Calculated properties

- tetragonal MgPt<sub>12</sub>Y<sub>3</sub> (space group P4/mmm, tetragonal): r2SCAN mean Y Bader volume 12.1 Å³, mean Mg Bader volume 5.0 Å³, mean Pt Bader volume 18.8 Å³
- ZnRhF6 (space group P-31c): r2SCAN E<sub>f</sub> -2.04 eV per atom